{"formula": "amorphous In-Zn-O with In:Zn = 1:3", "case": "Zn atom (neighbours O at 1.95, 1.95, 2.01 and 2.04 Å; nearest metal Zn at 2.78 Å; 2.17 Å from the defect) at interstitial H (charge +1; as a hydroxyl; nearest metals Zn at 2.2 Å, Zn at 2.3 Å, Zn at 2.5 Å, Zn at 2.7 Å and Zn at 2.7 Å)", "xc": "HSE06 on r2SCAN geometries", "remark": "such values missed their lab check; a learned potential made the glass; the sign means little, as η is near 1", "⁶⁷Zn C_Q [MHz]": 10.8, "quadrupolar asymmetry parameter η_Q": 0.97}